First-principles data

platinum [Fm-3m, no. 225], free-standing [110] NW (diameter 0.64 nm), 6-atom repeat unit by DFT (PBEsol) => maximum magnetic moment per atomic site 0.39 μ_B, lowest site magnetic moment (largest moment taken as positive) 0.33 μ_B, sum of local magnetic moments per 6-atom cell 2.22 μ_B
titanium monosilicide [Pnma, no. 62], free-standing [010] NW (diameter 0.56 nm), 6 atoms/cell, cell formula Ti3Si3 by PBEsol on rescaled r²SCAN geometries => maximum magnetic moment per atomic site 0.75 μ_B, lowest site magnetic moment (largest moment taken as positive) -0.02 μ_B, sum of local magnetic moments per 6-atom cell 1.21 μ_B
elemental ruthenium [P6_3/mmc, no. 194], free-standing [0001] NW (diameter 0.49 nm), 6-atom repeat unit by PBEsol on rescaled r²SCAN geometries => maximum magnetic moment per atomic site 0.27 μ_B, sum of local magnetic moments per 6-atom cell 1.62 μ_B
cobalt monoaluminide [Pm-3m, no. 221], cleavage along the (111) plane, fracture surfaces ending in Al and Co layers respectively, originally 0.81 Å apart by r2SCAN meta-GGA (remark: r2SCAN probably overstates the clean faces' magnetism) => max. atomic magnetic moment (rigid opening displacement δ = 2.6 Å) 1.63 μ_B, max. atomic magnetic moment (rigid opening displacement δ = 3.6 Å) 1.65 μ_B, maximum atomic moment m_max in the large-separation limit of rigid cleavage 1.64 μ_B
cobalt metal [Fm-3m, no. 225], free-standing [110] NW (diameter 0.46 nm), 4-atom repeat unit by r²SCAN on rescaled PBEsol geometries => maximum magnetic moment per atomic site 2.00 μ_B, lowest site magnetic moment (largest moment taken as positive) 1.99 μ_B, sum of local magnetic moments per 4-atom cell 7.98 μ_B
molybdenum [Im-3m, no. 229], free-standing [110] NW (diameter 1.04 nm), 24-atom repeat unit by RPBE on rescaled r²SCAN geometries => maximum magnetic moment per atomic site 0.13 μ_B, lowest site magnetic moment (largest moment taken as positive) -0.01 μ_B, sum of local magnetic moments per 24-atom cell 0.56 μ_B
tungsten monocarbide [P-6m2, no. 187], free-standing [0001] NW (diameter 0.61 nm), 8 atoms/cell, cell formula W4C4 by PBEsol on rescaled r²SCAN geometries (remark: partly reconstructed from the ideal cut; functionals differ widely on its moments) => maximum magnetic moment per atomic site 0.09 μ_B, lowest site magnetic moment (largest moment taken as positive) -0.07 μ_B, sum of local magnetic moments per 8-atom cell 0.16 μ_B
elemental silicon [Fd-3m, no. 227], cleavage along the (210) plane, interlayer spacing 0.61 Å at the cleavage plane by r2SCAN meta-GGA => max. atomic magnetic moment (rigid opening displacement δ = 1.9 Å) 0.16 μ_B, max. atomic magnetic moment (rigid opening displacement δ = 2.6 Å) 0.22 μ_B, max. atomic magnetic moment (rigid opening displacement δ = 3.6 Å) 0.18 μ_B, maximum atomic moment m_max in the large-separation limit of rigid cleavage 0.18 μ_B
AlIr [Pm-3m, no. 221], free-standing [111] NW (diameter 1.33 nm), 54 atoms/cell, cell formula Al27Ir27 by r2SCAN meta-GGA (remark: magnetic here, unlike the bulk, perhaps spuriously; functionals differ widely on its moments; its moments gain little, and may vanish with more k-points) => maximum magnetic moment per atomic site 0.15 μ_B, lowest site magnetic moment (largest moment taken as positive) 0.00 μ_B, sum of local magnetic moments per 54-atom cell 1.05 μ_B
osmium [P6_3/mmc, no. 194], free-standing [2-1-10] NW (diameter 0.96 nm), 14-atom repeat unit by r2SCAN meta-GGA (remark: magnetic here, unlike the bulk, perhaps spuriously; functionals differ widely on its moments; another spin state competes) => maximum magnetic moment per atomic site 0.21 μ_B, lowest site magnetic moment (largest moment taken as positive) 0.00 μ_B, sum of local magnetic moments per 14-atom cell 0.68 μ_B
cobalt monosilicide [P2_13, no. 198], substrate-free layer, 1.31 nm thick, parallel to the (100) plane, 24 layers of atoms, each face ending in cobalt and silicon, cut 0.87 Å above the Co/Si layer beneath by RPBE on rescaled r²SCAN geometries (remark: functionals differ widely on its moments) => maximum magnetic moment per atomic site 0.18 μ_B, lowest site magnetic moment (largest moment taken as positive) -0.18 μ_B, sum of local magnetic moments per 24-atom cell 0.00 μ_B
elemental rhodium [Fm-3m, no. 225], substrate-free layer, 0.67 nm thick, parallel to the (110) plane, 5 atomic layers thick, top surface covered by an ordered oxygen overlayer at 9.8 atoms nm⁻² by PBEsol on rescaled r²SCAN geometries (remark: functionals differ widely on its moments) => maximum magnetic moment per atomic site 0.00 μ_B
columbium [Im-3m, no. 229], free-standing [111] NW (diameter 1.24 nm), 19-atom repeat unit by PBEsol on rescaled r²SCAN geometries (remark: functionals differ widely on its moments) => maximum magnetic moment per atomic site 0.00 μ_B
iridium [Fm-3m, no. 225], free-standing [100] NW (diameter 0.43 nm), 4-atom repeat unit by PBEsol on rescaled r²SCAN geometries => maximum magnetic moment per atomic site 0.84 μ_B, sum of local magnetic moments per 4-atom cell 3.36 μ_B
TaN [P-6m2], free-standing 0.72 nm thick (0001) film, 5 atomic layers, both faces Ta-terminated by r2SCAN meta-GGA (remark: magnetic here, unlike the bulk, perhaps spuriously; functionals differ widely on its moments; another spin state competes) => maximum magnetic moment per atomic site 0.21 μ_B, lowest site magnetic moment (largest moment taken as positive) 0.00 μ_B, sum of local magnetic moments per 5-atom cell 0.42 μ_B
copper [Fm-3m, no. 225], substrate-free layer, 0.62 nm thick, parallel to the (111) plane, 3 atomic layers thick, top surface covered by an ordered oxygen overlayer at 9 atoms nm⁻² by RPBE on rescaled r²SCAN geometries (remark: functionals differ widely on its moments) => maximum magnetic moment per atomic site 0.17 μ_B, lowest site magnetic moment (largest moment taken as positive) 0.00 μ_B, sum of local magnetic moments per 7-atom cell 0.31 μ_B